{"compound": "CaRh2O6 (calcium rhodium oxide)", "space_group": "P-31m, No. 162", "method": "PBEsol", "formation energy [eV/atom]": -1.24}
{"compound": "Ga6N5As", "space_group": "P31m, No. 157", "method": "SevenNet-0+D3(BJ) (machine-learned potential)", "formation energy [eV/atom]": -0.30}
{"compound": "In3P2As", "space_group": "C222, No. 21", "method": "HISS", "computed minimum direct energy gap [eV]": 1.347}
{"compound": "CaB2TiO6", "space_group": "R-3c, No. 167", "method": "MACE-MPA-0 (machine-learned potential)", "formation energy [eV/atom]": -2.96}
{"compound": "ordered ScSb0.2P0.8", "space_group": "Immm, No. 71", "method": "MACE-MPA-0 (machine-learned potential)", "bulk elastic modulus [GPa]": 89}
{"compound": "Ga2Al3P3N2", "space_group": "R3m, No. 160", "method": "r2SCAN", "remark": "without LO-TO splitting", "maximum zone-center phonon frequency (no LO-TO splitting) [cm^-1]": 729}
{"compound": "Li-Sc-Au-Ga compound LiScAuGa", "space_group": "F-43m, No. 216", "method": "PET-OMat-S (machine-learned potential)", "volume per atom [A^3/atom]": 16.6}
{"compound": "LaLuScAg3", "space_group": "I4/mmm", "method": "r2SCAN", "volume per atom [A^3/atom]": 23.0}